DFT results

Fm3̄m Cu(110) on a Pbcn CaNb₂O₆(010) substrate, fit 2 was studied in r²SCAN+rVV10, where its shortest nearest-neighbour distance across the interface equals 1.91 Å and its interface dipole Δ equals -0.121 eV.
R-3m KErTe2(10-11) on Cmcm InPO4(010) was studied in r²SCAN+rVV10, where its W_sep equals 1.28 J m-2, its shortest nearest-neighbour distance across the interface equals 2.26 Å and its interface dipole Δ equals -2.24 eV.
Within HSE06 with r²SCAN's spin-orbit shift, monolayer antimonene stacked on monolayer ZrNCl is found to have a theoretical bandgap of ZrNCl of 2.88 eV and a theoretical bandgap of antimonene of 1.47 eV.
Fd-3m CoAl2O4(100) on Pm-3m SrTiO3(100) was studied in r²SCAN+rVV10, where its W_sep equals 2.31 J m-2, its shortest nearest-neighbour distance across the interface equals 1.87 Å and its interface dipole Δ equals 1.37 eV.
Within r²SCAN+rVV10, P4̄m2 InGaP₂(112) [zincblende (110)] on a Pnma LaFeO₃(100) substrate is found to have a W_sep of 1.38 J m-2, a shortest nearest-neighbour distance across the interface of 1.95 Å and an interface dipole Δ of 1.32 eV.
Within r²SCAN+rVV10 with HSE06 band edges, P3₁21 BaZnO₂(101̄0) covered by Pnma PtSi(011) (remark: this method failed a lab check: a barrier's change between two metals on one substrate) is found to have an n-type SBH of 0.623 eV and a p-type SBH of 3.36 eV.
Pm3̄m TbZn(100) on a P4/nmm ZrSiS(001) substrate was studied in r²SCAN+rVV10, where its W_sep equals 2.30 J m-2, its shortest nearest-neighbour distance across the interface equals 2.80 Å and its work function difference (TbZn minus ZrSiS) equals -1.67 eV.
Within r²SCAN+rVV10, Pnma SrV₂O₆(001) on a Fd3̄m Ge(110) substrate is found to have a W_sep of 0.699 J m-2, a shortest nearest-neighbour distance across the interface of 1.92 Å and an interface dipole Δ of -0.326 eV.
Within r²SCAN+rVV10 with HSE06 band edges, F4̄3m BN(110) on P4₂/mnm MgF₂(110), fit 2 is found to have a VBM of BN relative to MgF₂ of 3.73 eV and a CBM of BN relative to MgF₂ of -0.109 eV.
I4/mmm Ba4As2O(001) on Cmcm CsCuO(100) was studied in r²SCAN+rVV10, where its W_sep equals 0.577 J m-2, its shortest nearest-neighbour distance across the interface equals 2.38 Å and its interface dipole Δ equals 1.15 eV.
Within r²SCAN+rVV10 with HSE06 band edges, P4/nmm Bi₂OS₂(001) covered by I4/mmm TiH₂(101) (remark: this method failed a lab check: a barrier's change between two metals on one substrate) is found to have a p-type SBH of 1.14 eV.
PtGe on SiGe(100) was studied in r²SCAN with HSE06 band edges, where its n-type SBH equals 0.894 eV and its p-type SBH equals 0.140 eV.
C2/c Nb₂O₅(100) on P6₃/mmc BaAgSb(0001), fit 2 was studied in r²SCAN+rVV10 with HSE06 band edges, where its VBM of Nb₂O₅ relative to BaAgSb equals -4.47 eV and its CBM of Nb₂O₅ relative to BaAgSb equals -0.716 eV.
Within r²SCAN+rVV10, R3̄m PdCoO₂(0001) on a Fm3̄m CaF₂(111) substrate is found to have a shortest nearest-neighbour distance across the interface of 2.17 Å and an interface dipole Δ of 1.02 eV.
Within r²SCAN+rVV10 with HSE06 band edges, Fm3̄m BaTe(100) on I4̄ Cu₂ZnSnS₄(100) is found to have a VBM of BaTe relative to Cu₂ZnSnS₄ of -0.160 eV and a CBM of BaTe relative to Cu₂ZnSnS₄ of 0.554 eV.
the Y₀.₆Hf₀.₄O₁.₇/GaN interface was studied in r²SCAN with hybrid band edges (remark: a learned potential made the glass), where its valence band offset (barrier for holes from GaN into Y₀.₆Hf₀.₄O₁.₇) equals 1.15 eV.
monolayer ScOBr stacked on monolayer ZrNI was studied in r²SCAN+rVV10 with HSE06 band edges (remark: this method failed a lab check: barrier for holes), where its VBM of ZrNI relative to ScOBr equals 2.74 eV.
Within r²SCAN+rVV10 with HSE06 band edges, C2/m BaBiO3(20-1) on P-3m1 Tm2O2S(0001) (remark: 4f levels left out) is found to have a VBM of BaBiO₃ relative to Tm₂O₂S of 0.0834 eV and a CBM of BaBiO₃ relative to Tm₂O₂S of -3.46 eV.
P4/mmm K₂PdCl₄(100) covered by Pm3̄m NiAl(111) was studied in r²SCAN+rVV10 with HSE06 band edges (remark: this method failed a lab check: a barrier's change between two metals on one substrate), where its n-type SBH equals 0.935 eV and its p-type SBH equals 2.11 eV.
Within r²SCAN+rVV10 with HSE06 band edges, Fm-3m LaSe(100) on P21/c La2SiO5(010) (remark: this method failed a lab check: a barrier's change between two metals on one substrate) is found to have an n-type SBH of 1.06 eV and a p-type SBH of 5.18 eV.
GaP₀.₆₈₇₅As₀.₃₁₂₅/In₀.₀₆₂₅Al₀.₉₃₇₅As₀.₇₅P₀.₂₅, strained to GaAs (001) was studied in HSE06+SOC, where its CBM of In0.0625Al0.9375As0.75P0.25 relative to GaP0.6875As0.3125 equals -0.130 eV, its VBM of GaP0.6875As0.3125 relative to In0.0625Al0.9375As0.75P0.25 equals 0.439 eV, its theoretical bandgap of GaP0.6875As0.3125 equals 1.66 eV and its theoretical bandgap of In₀.₀₆₂₅Al₀.₉₃₇₅As₀.₇₅P₀.₂₅ equals 1.97 eV.
Within r²SCAN+rVV10, I4₁/amd Sn(110) on a P6₃/mmc Ta₂GaC(0001) substrate is found to have a W_sep of 3.17 J m-2, a shortest nearest-neighbour distance across the interface of 2.87 Å and a work function difference (Sn minus Ta₂GaC) of -0.581 eV.
Within r²SCAN+rVV10, P3̄m1 La₂O₃(0001) on a Pnma SrIn₂O₄(001) substrate is found to have a W_sep of 1.27 J m-2, a shortest nearest-neighbour distance across the interface of 2.16 Å and an interface dipole Δ of 0.597 eV.
Imma Zn₂SnO₄(010) [spinel (110)] on F4̄3m GaSb(110) was studied in r²SCAN+rVV10 with HSE06 band edges, where its VBM of Zn₂SnO₄ relative to GaSb equals -2.92 eV and its CBM of Zn₂SnO₄ relative to GaSb equals -0.714 eV.
Cmce BaB₂Se₆(001) covered by C2/m Pt₃Si(101̄) was studied in r²SCAN+rVV10 with HSE06 band edges (remark: this method failed a lab check: a barrier's change between two metals on one substrate), where its n-type SBH equals 1.44 eV and its p-type SBH equals 1.15 eV.
Within r²SCAN+rVV10 with HSE06 band edges, P4/nmm LaOCl(001) on Pm3̄m CsHgF₃(100) is found to have a VBM of LaOCl relative to CsHgF₃ of 0.820 eV and a CBM of LaOCl relative to CsHgF₃ of 4.09 eV.
tetragonal ZrFe₄Si₂ (space group P4₂/mnm) (spin-paired calculation) was studied in r2SCAN meta-GGA, where its formation energy equals -0.17 eV per atom.
Im-3m W(110) on Pca21 Bi2MoO6(100) was studied in r²SCAN+rVV10 with HSE06 band edges (remark: this method failed a lab check: a barrier's change between two metals on one substrate), where its n-type SBH equals 0.223 eV and its p-type SBH equals 2.82 eV.
Within r²SCAN+rVV10, the ThO₂(111) (fluorite structure)/TiAl(101) interface (remark: this method failed a lab check: a work of adhesion's change between two substrates) is found to have a W_sep of 1.29 J m-2, a work of adhesion (lesser of the work of separation and twice the metal surface energy) of 1.29 J m-2 and a contact angle θ of 112 degrees.
Within derived from HSE06 and from an estimate of the branch point (r²SCAN+rVV10), zinc-blende cadmium(II) selenide (space group F4̄3m) is found to have a shifted CNL position E_CNL − EV of 1.499 eV.
R3̄m Ba₂NF(101̄4) on F4̄3m LiAlSi(110) was studied in r²SCAN+rVV10 with HSE06 band edges, where its VBM of Ba₂NF relative to LiAlSi equals -1.72 eV and its CBM of Ba₂NF relative to LiAlSi equals -0.340 eV.
Fm3̄m Pt(110) on a Pnma YScO₃(001) substrate, fit 2 was studied in r²SCAN+rVV10, where its shortest nearest-neighbour distance across the interface equals 2.01 Å and its interface dipole Δ equals 0.420 eV.